Relaxed structures from a DFT study of these cases:
- an O vacancy with 2 N in place of 2 O beside it near the interface of amorphous Al2O3 on amorphous InGa3Zn2O8
- an O vacancy near the interface of amorphous Al2O3 on amorphous InGa3Zn2O8

They can include metastable forms and reference structures, such as a clean host or a free molecule. Learned potentials proposed many of the starting structures, and made any amorphous part.

A periodic cell (Al52Ga30In10N2O155Zn20, charge +6), relaxed in HSE06:
269
Lattice="11 0 0 0 11 0 0 0 25.3497" pbc="T T T"
Ga 8.298 3.945 0.208
O 7.845 9.475 0.192
O 5.473 7.201 0.337
O 0.262 9.97 0.273
In 2.5 3.916 0.386
Zn 7.266 0.357 0.528
Zn 3.634 0.704 0.642
Ga 5.507 5.294 0.872
Ga 3.415 7.349 0.914
Ga 9.551 9.181 0.929
O 8.88 5.541 1.015
O 3.653 5.483 1.09
O 5.876 3.285 1.178
In 10.926 6.241 1.162
O 1.503 7.755 1.153
O 2.999 2.325 1.63
O 8.956 2.922 1.636
Zn 10.883 2.965 1.649
O 0.352 1.087 1.753
O 3.25 10.191 1.752
Zn 1.421 9.688 1.885
O 6.233 0.41 2.176
O 8.973 10.553 2.21
O 0.711 4.571 2.294
O 9.826 7.825 2.283
Ga 5.992 2.149 2.583
Zn 8.235 6.46 2.631
O 5.944 5.584 2.693
O 3.937 7.827 2.674
O 7.163 8.072 2.887
Ga 10.287 0.451 3.104
Zn 8.555 3.703 3.278
Ga 5.591 7.325 3.314
Ga 2.745 2.015 3.393
Ga 3.823 9.987 3.449
In 7.261 10.048 3.408
O 0.321 9.861 3.583
O 4.57 2.581 3.784
Zn 4.657 4.628 3.758
Ga 10.581 8.137 3.945
O 7.153 2.455 4.022
Ga 1.176 4.865 4.043
O 0.806 6.769 3.98
Zn 2.675 7.184 4.069
O 2.792 0.398 4.192
O 8.585 5.312 4.223
O 9.898 1.787 4.356
O 5.392 9.812 4.379
O 1.689 3.002 4.492
O 3.037 5.295 4.631
O 2.926 8.901 4.912
O 5.282 7.213 5.143
Zn 1.528 10.263 5.095
O 8.358 10.68 5.118
Ga 8.204 1.529 5.266
Ga 5.406 2.504 5.466
O 5.736 4.314 5.53
O 9.907 8.083 5.647
Zn 10.564 2.924 5.847
O 0.425 4.674 5.798
Ga 4.57 8.795 5.834
In 7.607 5.087 6.042
O 6.543 1.318 6.332
Zn 4.577 5.87 6.319
In 2.322 3.808 6.415
Zn 10.617 6.336 6.437
O 3.923 2.394 6.632
O 8.633 2.898 6.565
O 0.502 10.232 6.728
In 8.944 9.554 6.764
O 4.391 10.339 6.956
O 8.994 5.8 7.323
O 6.953 9.176 7.34
Ga 6.143 10.809 7.324
O 0.806 2.385 7.431
Zn 1.516 0.585 7.569
O 6.133 5.858 7.623
O 1.031 7.013 7.612
O 4.046 7.838 7.569
O 3.468 4.995 7.703
Ga 0.623 8.724 7.86
Ga 4.246 1.867 8.323
O 8.618 0.316 8.381
Ga 3.619 9.473 8.447
In 7.803 2.251 8.451
Zn 2.632 6.547 8.627
In 6.014 7.689 8.667
O 9.901 8.972 8.668
O 5.886 1.046 8.795
O 2.975 0.688 8.853
Ga 5.221 4.748 8.858
Zn 8.891 4.969 8.971
O 1.889 9.367 8.988
Ga 0.232 2.546 9.191
O 7.015 4.051 9.381
O 9.523 3.094 9.632
O 4.349 3.198 9.593
O 5.035 9.331 9.614
O 1.432 3.792 9.858
O 4.685 6.17 9.942
Ga 9.498 10.782 9.911
O 0.078 0.81 9.985
O 7.53 7.246 10.013
Ga 9.251 7.801 9.999
O 9.938 6.125 10.211
Zn 5.243 0.03 10.319
Zn 1.819 10.945 10.329
O 1.938 6.713 10.7
Ga 2.942 3.223 10.775
Zn 7.303 5.517 11.001
In 0.525 5.286 11.138
O 8.206 0.821 11.232
O 9.515 9.319 11.185
O 2.713 9.732 11.469
O 2.489 1.622 11.587
Ga 4.348 6.109 11.734
In 9.258 2.657 11.791
Ga 2.082 8.119 11.879
O 3.52 4.424 12.103
O 5.357 0.305 12.182
O 0.148 3.512 12.223
O 8.367 4.459 12.254
Ga 7.109 10.922 12.346
O 6.089 6.233 12.364
O 3.555 7.396 12.805
Zn 3.549 10.816 12.779
Ga 1.118 1.534 12.85
O 8.791 7.269 13.031
Ga 9.844 8.829 12.96
O 10.265 1.229 13.134
O 0.609 8.198 13.112
O 10.9 5.701 13.481
Ga 6.985 7.401 13.457
O 7.343 9.599 13.535
O 1.867 0.071 13.73
Al 8.977 5.366 13.656
N 6.719 2.379 13.8
Zn 3.525 3.66 13.809
N 5.759 2.874 13.917
Al 0.272 4.022 14.034
O 1.641 2.818 14.071
Al 0.549 7.026 14.477
O 9.585 3.855 14.606
Al 3.847 7.525 14.551
O 9.824 9.819 14.597
O 7.69 5.956 14.841
O 5.752 7.647 14.812
Ga 9.929 0.718 14.875
O 3.522 9.33 15.005
O 4.267 5.786 15.086
O 2.15 6.911 15.13
Al 7.584 9.884 15.283
Al 2.162 10.546 15.368
O 3.334 3.579 15.709
O 1.015 4.48 15.702
Al 5.979 5.991 15.666
O 8.275 0.421 15.779
Al 2.616 5.341 15.826
O 10.36 7.287 15.77
Al 1.657 2.636 15.932
O 10.799 1.942 15.993
O 2.512 1.097 16.137
O 0.867 9.746 16.243
O 8.318 8.586 16.285
Al 10.241 9.015 16.28
O 6.068 9.826 16.261
Al 9.657 3.394 16.384
Al 8.733 6.701 16.45
Al 4.367 9.498 16.554
O 5.856 4.458 16.708
O 8.001 2.693 16.929
O 8.943 4.986 16.896
Al 4.322 3.762 17.131
O 6.967 6.634 17.147
O 4.613 7.861 17.227
Al 6.526 8.36 17.176
Al 7.948 1.041 17.491
Al 7.405 4.221 17.5
O 3.173 10.248 17.518
O 3.104 5.265 17.63
O 1.712 2.775 17.804
Al 2.89 1.085 17.987
O 4.4 2.277 17.957
Al 1.508 9.628 18.027
O 10.22 3.351 18.143
O 1.775 7.859 18.138
O 10.506 9.084 18.209
O 9.505 0.69 18.321
Al 3.374 7.138 18.302
O 6.547 0.498 18.371
O 0.382 5.622 18.441
O 1.153 0.348 18.506
Al 0.014 1.819 18.48
Al 1.615 4.418 18.499
O 9.24 6.825 18.523
Al 9.688 4.958 18.837
Al 0.068 7.352 18.823
O 7.146 8.577 18.76
Al 7.495 6.809 19.04
O 7.668 4.854 19.108
Al 5.301 1.502 19.351
Al 9.617 10.244 19.374
O 3.562 0.801 19.706
O 4.84 9.265 19.721
Al 6.504 9.992 19.788
O 3.718 6.782 19.942
O 6.164 2.94 20.148
O 0.603 1.99 20.187
O 2.125 4.319 20.182
O 6.191 6.47 20.158
O 2.065 9.66 20.248
O 8.194 10.301 20.324
Al 1.145 0.244 20.41
Al 6.292 4.706 20.601
O 9.916 4.867 20.596
O 0.301 7.442 20.562
O 5.938 0.516 20.741
Al 3.769 10.243 20.741
O 10.624 10.413 20.752
Al 5.153 7.792 20.918
Al 3.141 5.556 21.025
Al 1.404 3.071 21.272
Al 6.823 1.857 21.524
O 4.55 4.587 21.468
Al 1.758 8.209 21.497
O 6.498 8.893 21.477
Al 0.168 5.875 21.557
O 8.459 2.494 21.924
O 3.597 8.577 21.852
O 7.329 4.956 22.049
O 1.921 6.37 21.979
Al 7.862 9.806 21.993
Al 9.022 4.331 22.117
O 1.243 0.403 22.172
O 2.762 2.514 22.273
O 0.468 4.061 22.355
O 4.03 0.038 22.451
Al 10.786 10.297 22.58
Al 4.265 3.332 22.662
O 5.177 6.833 22.743
O 9.291 9.156 22.75
O 5.748 2.412 22.847
O 9.865 6.077 22.758
O 7.335 0.295 22.9
Al 2.618 0.884 23.047
O 0.911 8.895 22.986
Al 6.593 5.941 23.337
Al 5.541 0.03 23.411
Al 8.726 1.691 23.513
Al 9.334 7.544 23.537
Al 4.258 8.185 23.454
O 10.158 0.644 23.825
O 9.35 3.714 23.923
O 7.629 7.251 23.941
O 5.503 9.339 24.043
Al 0.104 4.021 24.063
O 4.127 3.516 24.401
O 2.94 8.093 24.588
O 2.177 0.595 24.68
O 6.587 4.715 24.7
Al 5.798 2.704 24.755
Al 1.106 8.461 24.755
O 5.282 0.93 24.93
O 7.616 2.093 24.865
O 0.972 5.23 24.96
O 10.338 7.776 24.968
Al 6.642 8.33 24.979
O 0.624 2.674 25.076
Al 0.487 0.824 25.242

A periodic cell (Al52Ga30In10N2O155Zn20, charge +5, net moment 1 μB), relaxed in HSE06:
269
Lattice="11 0 0 0 11 0 0 0 25.3497" pbc="T T T"
Ga 8.335 3.895 0.24
O 7.835 9.406 0.22
O 0.276 9.938 0.271
In 2.523 3.9 0.402
Zn 7.26 0.294 0.515
Zn 3.64 0.676 0.647
O 5.591 7.198 0.654
Ga 5.53 5.237 0.921
Ga 3.45 7.335 0.95
Ga 9.563 9.135 0.919
O 3.679 5.467 1.116
O 8.956 5.464 1.089
O 5.829 3.19 1.192
In 10.975 6.205 1.171
O 1.521 7.725 1.171
O 3.001 2.291 1.643
O 8.987 2.84 1.631
Zn 10.916 2.925 1.624
O 0.373 1.046 1.741
O 3.292 10.131 1.732
Zn 1.452 9.669 1.863
O 6.236 0.335 2.191
O 8.979 10.494 2.222
O 0.781 4.501 2.284
O 9.846 7.783 2.275
Ga 5.996 2.081 2.603
Zn 8.3 6.401 2.69
O 3.944 7.803 2.733
O 5.965 5.468 2.762
Ga 10.301 0.406 3.079
O 7.229 7.973 3.087
Zn 8.596 3.637 3.27
Ga 5.612 7.229 3.293
Ga 2.762 1.971 3.401
Ga 3.859 9.891 3.432
In 7.268 9.98 3.421
O 0.349 9.822 3.55
O 4.583 2.524 3.826
Zn 4.678 4.565 3.841
O 0.83 6.69 3.935
Ga 10.639 8.091 3.913
O 7.19 2.411 3.996
Ga 1.193 4.783 4.049
Zn 2.698 7.102 4.124
O 2.861 0.34 4.161
O 9.92 1.72 4.349
O 8.634 5.216 4.269
O 5.396 9.775 4.444
O 1.7 2.913 4.538
O 3.033 5.203 4.681
O 2.903 8.842 4.93
Zn 1.558 10.264 5.037
O 5.212 7.122 5.134
O 8.364 10.619 5.143
Ga 8.21 1.468 5.23
Ga 5.345 2.43 5.529
O 5.743 4.221 5.626
O 9.979 8.041 5.617
O 0.426 4.608 5.793
Ga 4.537 8.711 5.833
Zn 10.588 2.843 5.862
In 7.656 4.935 6.083
O 6.526 1.241 6.29
Zn 4.614 5.817 6.41
Zn 10.598 6.266 6.417
O 8.655 2.792 6.546
In 2.326 3.791 6.463
O 3.877 2.298 6.703
In 8.918 9.44 6.741
O 0.562 10.287 6.657
O 4.287 10.255 7.011
Ga 6.046 10.756 7.243
O 6.926 9.167 7.329
O 9.025 5.704 7.354
O 1.12 6.991 7.423
Zn 1.606 0.625 7.472
O 0.772 2.385 7.508
O 4.086 7.71 7.589
O 6.196 5.827 7.656
Ga 0.655 8.697 7.652
O 3.482 4.95 7.787
Ga 4.242 1.802 8.417
In 7.888 2.146 8.446
O 9.965 8.784 8.437
Ga 3.629 9.286 8.485
O 8.775 0.305 8.642
Zn 2.535 6.459 8.594
In 6.099 7.644 8.675
O 5.866 0.908 8.768
Ga 5.422 4.673 8.936
O 1.873 9.33 8.873
O 2.786 0.883 8.975
Zn 8.908 4.939 9.053
O 7.132 3.892 9.229
Ga 0.312 2.563 9.304
O 4.478 3.174 9.619
O 9.591 3.093 9.699
O 5.017 9.166 9.659
O 1.508 3.855 9.884
Ga 9.399 7.883 9.92
O 7.649 7.445 10.022
O 5.186 6.021 10.192
O 10.006 6.176 10.204
Zn 1.677 10.775 10.195
Ga 9.43 0.052 10.321
Zn 5.441 10.832 10.324
O 0.147 0.973 10.452
Ga 3.06 3.345 10.74
O 2.029 6.747 10.657
O 9.736 9.39 11.142
In 0.582 5.348 11.164
Zn 7.306 5.931 11.167
O 8.089 0.956 11.405
O 2.715 9.759 11.368
In 9.136 2.832 11.846
O 2.682 1.935 11.893
Ga 4.488 6.142 11.907
Ga 2.175 8.14 11.893
O 5.253 0.352 12.088
O 3.547 4.531 12.114
O 0.109 3.572 12.203
O 8.329 4.666 12.244
Zn 3.425 0.052 12.582
O 6.158 6.504 12.621
Ga 6.932 0.32 12.72
Ga 0.923 1.584 12.659
O 3.627 7.485 12.848
Ga 9.973 8.896 12.938
O 8.829 7.426 13.039
O 10.092 1.338 13.138
O 0.703 8.2 13.119
O 1.686 0.078 13.528
Zn 3.228 3.262 13.507
O 10.912 5.753 13.481
Ga 7.073 7.734 13.613
Al 8.997 5.505 13.667
O 7.223 9.757 13.672
Al 0.237 4.061 14.043
N 6.679 1.812 14.149
O 1.412 2.714 14.072
Al 0.601 7.043 14.514
O 9.854 9.889 14.525
O 9.562 3.942 14.616
Al 3.856 7.581 14.636
N 5.699 1.877 14.765
Ga 9.913 0.764 14.872
O 7.786 6.084 14.87
O 4.353 5.849 15.023
O 5.842 7.747 15.038
O 3.457 9.403 14.987
O 2.201 6.886 15.122
Al 2.071 10.587 15.154
O 3.418 3.51 15.442
Al 7.465 9.976 15.426
Al 6.047 5.924 15.536
O 1.095 4.467 15.654
Al 2.775 5.273 15.76
O 10.367 7.341 15.759
O 8.359 0.395 15.919
Al 1.617 2.631 15.891
O 2.478 1.081 16.01
O 10.754 1.967 16.025
O 0.813 9.824 16.131
Al 4.879 2.971 16.227
O 8.269 8.594 16.222
Al 10.168 9.074 16.205
O 5.962 9.918 16.348
Al 9.669 3.446 16.399
O 5.996 4.302 16.376
Al 8.722 6.758 16.465
Al 4.258 9.613 16.561
O 8.978 5.042 16.923
O 8.046 2.754 16.999
Al 6.293 8.236 17.004
O 6.885 6.525 17.141
O 4.426 7.923 17.127
Al 7.39 4.326 17.45
O 2.878 5.457 17.523
Al 8.048 1.117 17.569
O 4.557 2.06 17.628
O 3.113 10.332 17.57
O 1.762 2.764 17.747
Al 2.887 1.146 17.916
Al 1.417 9.739 17.852
O 10.329 3.438 18.131
Al 3.179 7.125 18.144
O 1.659 8.02 18.141
O 10.42 9.182 18.125
O 6.647 0.53 18.389
O 9.542 0.806 18.448
Al 1.591 4.489 18.369
O 1.13 0.363 18.536
Al 0.061 1.876 18.506
O 0.338 5.724 18.455
O 9.161 6.908 18.513
O 6.934 8.539 18.61
Al 9.681 5.032 18.81
Al 0.015 7.452 18.816
Al 7.396 6.834 19.006
O 7.607 4.889 19.093
Al 5.34 1.575 19.237
Al 9.632 10.292 19.379
O 3.577 1.04 19.624
O 4.773 9.406 19.631
Al 6.488 10.018 19.635
O 3.656 6.837 19.777
O 6.158 2.932 20.141
O 2.094 4.344 20.084
O 0.626 2.007 20.201
O 6.123 6.493 20.18
O 8.162 10.188 20.257
Al 1.129 0.265 20.474
O 2.213 9.827 20.503
Al 6.257 4.718 20.595
O 9.883 4.91 20.566
O 0.284 7.546 20.556
Al 5.032 7.91 20.645
O 5.818 0.499 20.664
Al 3.903 10.559 20.659
O 10.623 10.395 20.77
Al 3.114 5.598 20.886
Al 1.439 3.122 21.232
O 4.51 4.635 21.406
O 6.408 8.834 21.416
Al 0.145 5.932 21.499
Al 1.83 8.256 21.507
Al 6.759 1.801 21.553
O 8.434 2.445 21.919
O 1.889 6.356 21.893
O 3.693 8.284 21.862
Al 7.785 9.729 21.936
O 7.336 4.926 22.044
Al 9.037 4.306 22.073
O 1.141 0.501 22.249
O 2.777 2.542 22.266
O 0.429 4.045 22.314
O 4.003 0.013 22.462
Al 10.758 10.283 22.602
Al 4.259 3.42 22.669
O 9.241 9.135 22.735
O 7.199 0.222 22.808
O 5.746 2.499 22.845
O 9.875 6.064 22.751
Al 2.592 0.906 23.049
O 0.929 8.903 23.002
O 5.125 6.485 23.313
Al 6.676 5.813 23.433
Al 5.496 10.864 23.444
Al 8.778 1.756 23.535
Al 9.344 7.528 23.535
Al 4.283 7.971 23.47
O 10.111 0.605 23.873
O 9.362 3.659 23.917
Al 0.129 4 24.03
O 7.671 7.173 23.997
O 5.493 9.191 24.06
O 4.132 3.492 24.426
O 2.961 8.058 24.619
O 2.192 0.578 24.69
Al 5.797 2.639 24.748
O 6.692 4.627 24.811
Al 1.133 8.434 24.758
O 5.284 0.855 24.91
O 7.614 2.018 24.862
O 0.993 5.196 24.951
O 10.36 7.748 24.963
Al 6.644 8.224 25.023
O 0.629 2.646 25.054
Al 0.491 0.793 25.228

A periodic cell (Al52Ga30In10N2O155Zn20, charge +5, net moment 1 μB), relaxed in HSE06:
269
Lattice="11 0 0 0 11 0 0 0 25.3497" pbc="T T T"
Ga 8.315 3.941 0.203
O 7.857 9.461 0.195
O 5.488 7.188 0.35
O 0.272 9.958 0.278
In 2.51 3.907 0.389
Zn 7.294 0.346 0.547
Zn 3.642 0.695 0.645
Ga 5.518 5.281 0.88
Ga 3.424 7.338 0.924
Ga 9.563 9.17 0.93
O 8.895 5.532 1.027
O 3.664 5.473 1.097
O 5.871 3.272 1.179
In 10.941 6.231 1.177
O 1.513 7.747 1.16
O 3.004 2.314 1.633
O 8.977 2.914 1.621
Zn 10.903 2.948 1.649
O 3.262 10.176 1.75
O 0.361 1.07 1.756
Zn 1.431 9.687 1.889
O 6.24 0.397 2.182
O 8.978 10.553 2.201
O 0.732 4.55 2.296
O 9.834 7.82 2.283
Ga 6.01 2.141 2.588
Zn 8.245 6.452 2.641
O 5.953 5.576 2.701
O 3.947 7.819 2.678
O 7.173 8.061 2.892
Ga 10.29 0.442 3.111
Zn 8.588 3.7 3.265
Ga 5.6 7.319 3.325
Ga 2.76 2.006 3.398
Ga 3.838 9.965 3.447
In 7.273 10.036 3.417
O 0.33 9.854 3.58
O 4.584 2.567 3.789
Zn 4.673 4.615 3.768
O 0.821 6.752 3.946
Ga 10.597 8.124 3.944
O 7.193 2.465 3.986
Ga 1.196 4.847 4.047
Zn 2.688 7.17 4.08
O 2.812 0.384 4.185
O 8.598 5.302 4.227
O 9.916 1.793 4.351
O 5.403 9.779 4.377
O 1.715 2.99 4.507
O 3.049 5.284 4.63
O 2.933 8.889 4.912
O 5.271 7.199 5.147
Zn 1.543 10.258 5.09
O 8.404 10.675 5.096
Ga 8.204 1.524 5.244
Ga 5.374 2.485 5.489
O 5.743 4.288 5.536
O 9.918 8.069 5.633
O 0.43 4.666 5.791
Zn 10.554 2.926 5.862
Ga 4.567 8.783 5.854
In 7.62 5.053 6.047
O 6.533 1.274 6.25
Zn 4.591 5.852 6.326
In 2.32 3.807 6.444
Zn 10.622 6.33 6.444
O 8.621 2.877 6.56
O 3.918 2.383 6.668
O 0.518 10.225 6.714
In 8.977 9.561 6.766
O 4.399 10.348 6.943
O 9.013 5.761 7.32
O 6.97 9.169 7.297
Ga 6.157 10.797 7.287
O 0.802 2.396 7.438
Zn 1.502 0.596 7.55
O 6.148 5.854 7.616
O 1.088 6.998 7.555
O 4.069 7.867 7.593
O 3.481 5 7.708
Ga 0.654 8.701 7.836
O 8.665 0.296 8.362
Ga 4.261 1.825 8.358
In 7.836 2.237 8.472
Ga 3.649 9.533 8.481
Zn 2.664 6.575 8.632
In 6.033 7.697 8.649
O 9.929 8.891 8.59
O 2.962 0.651 8.823
O 5.936 1.043 8.756
Ga 5.245 4.74 8.862
Zn 8.88 4.98 8.994
O 1.911 9.326 8.981
Ga 0.241 2.558 9.209
O 7.024 4.043 9.372
O 9.532 3.11 9.62
O 4.363 3.187 9.59
O 5.109 9.371 9.592
O 1.444 3.81 9.854
O 4.705 6.167 9.941
O 0.083 0.825 9.991
O 7.56 7.251 9.977
Ga 9.287 7.809 9.961
Ga 9.447 10.859 9.988
O 9.955 6.129 10.212
Zn 1.791 10.913 10.298
Zn 5.579 10.988 10.366
O 1.95 6.731 10.703
Ga 2.958 3.246 10.768
Zn 7.3 5.59 11.025
O 8.177 0.854 11.134
In 0.54 5.296 11.147
O 9.575 9.318 11.143
O 2.722 9.744 11.443
O 2.489 1.648 11.57
Ga 4.331 6.138 11.732
In 9.202 2.665 11.787
Ga 2.077 8.148 11.885
O 3.492 4.459 12.095
O 5.389 0.402 12.177
O 0.115 3.508 12.209
O 8.338 4.484 12.239
O 6.074 6.33 12.36
Zn 3.563 10.97 12.631
Ga 7.161 0.26 12.67
Ga 1.092 1.556 12.814
O 3.532 7.407 12.818
Ga 9.815 8.837 12.935
O 8.761 7.275 13.035
O 10.252 1.233 13.107
O 0.594 8.218 13.108
Ga 6.932 7.576 13.407
O 10.904 5.707 13.455
O 7.261 9.541 13.536
Al 8.944 5.399 13.633
O 1.887 0.094 13.662
Zn 3.507 3.636 13.792
N 5.567 2.907 13.906
Al 0.246 4.026 14.022
O 1.625 2.828 14.054
N 6.63 2.756 14.099
Al 0.534 7.035 14.457
O 9.566 3.896 14.606
Al 3.823 7.515 14.564
O 9.78 9.833 14.566
Ga 9.854 0.742 14.84
O 5.725 7.63 14.839
O 7.683 5.942 14.855
O 3.476 9.298 15.033
O 4.24 5.763 15.073
O 2.122 6.889 15.134
Al 7.531 9.886 15.276
Al 2.14 10.538 15.285
Al 5.962 5.976 15.635
O 3.301 3.564 15.715
O 0.978 4.457 15.714
O 10.324 7.29 15.731
O 8.267 0.39 15.837
Al 2.587 5.318 15.821
Al 1.633 2.612 15.918
O 10.767 1.948 15.964
O 2.48 1.064 16.119
Al 10.194 9.018 16.24
O 0.839 9.741 16.181
Al 8.67 6.689 16.325
O 8.28 8.568 16.256
O 6.028 9.822 16.277
Al 9.678 3.433 16.386
Al 4.329 9.488 16.565
O 5.84 4.453 16.704
O 8.024 2.724 16.95
O 8.963 5.028 16.93
Al 4.302 3.757 17.127
O 6.962 6.615 17.151
O 4.582 7.848 17.238
Al 6.487 8.335 17.16
Al 7.95 1.068 17.509
Al 7.402 4.258 17.493
O 3.157 10.242 17.549
O 3.071 5.255 17.626
O 1.704 2.741 17.799
O 4.389 2.268 17.949
Al 1.463 9.636 17.931
Al 2.878 1.069 17.982
O 10.266 3.382 18.146
O 1.748 7.886 18.147
O 10.481 9.098 18.174
Al 3.334 7.127 18.297
O 6.548 0.513 18.382
O 9.501 0.725 18.354
O 0.382 5.65 18.449
O 1.134 0.323 18.513
Al 0.015 1.821 18.491
Al 1.564 4.396 18.485
O 9.243 6.836 18.668
O 7.12 8.58 18.739
Al 9.685 4.99 18.853
Al 0.046 7.371 18.851
Al 7.496 6.825 19.05
O 7.654 4.848 19.118
Al 5.291 1.502 19.351
Al 9.62 10.255 19.369
O 3.557 0.805 19.711
O 4.838 9.267 19.732
Al 6.501 9.992 19.775
O 3.704 6.777 19.934
O 0.611 1.976 20.191
O 6.157 2.933 20.156
O 2.108 4.306 20.168
O 6.186 6.472 20.164
O 2.085 9.671 20.343
O 8.192 10.287 20.317
Al 1.149 0.227 20.422
Al 6.3 4.705 20.592
O 9.936 4.834 20.608
O 0.324 7.447 20.586
O 5.93 0.509 20.747
Al 3.78 10.251 20.752
O 10.623 10.399 20.756
Al 5.148 7.791 20.915
Al 3.133 5.54 21.007
Al 1.411 3.057 21.274
Al 6.817 1.853 21.523
O 4.547 4.58 21.456
Al 1.782 8.204 21.518
O 6.502 8.879 21.482
Al 0.181 5.865 21.56
O 8.459 2.473 21.93
O 3.629 8.54 21.872
O 7.339 4.941 22.046
O 1.934 6.351 21.989
Al 7.866 9.79 21.986
Al 9.031 4.312 22.117
O 1.216 0.429 22.191
O 2.776 2.504 22.272
O 0.488 4.047 22.367
O 4.028 0.024 22.466
Al 10.79 10.286 22.585
Al 4.272 3.333 22.661
O 9.878 6.068 22.76
O 5.198 6.799 22.773
O 9.296 9.144 22.75
O 7.337 0.276 22.904
O 5.756 2.414 22.852
O 0.925 8.895 23.003
Al 2.614 0.878 23.051
Al 6.618 5.921 23.344
Al 5.544 0.005 23.421
Al 8.715 1.658 23.514
Al 9.35 7.533 23.539
Al 4.279 8.148 23.47
O 10.149 0.623 23.842
O 9.358 3.71 23.923
O 7.648 7.233 23.952
Al 0.112 4.01 24.067
O 5.514 9.318 24.055
O 4.135 3.514 24.402
O 2.953 8.073 24.596
O 2.183 0.583 24.686
O 6.609 4.701 24.71
Al 5.804 2.689 24.758
Al 1.118 8.45 24.764
O 5.285 0.918 24.93
O 7.62 2.076 24.87
O 0.978 5.217 24.97
O 10.351 7.764 24.972
Al 6.657 8.312 24.985
O 0.632 2.66 25.076
Al 0.49 0.811 25.244
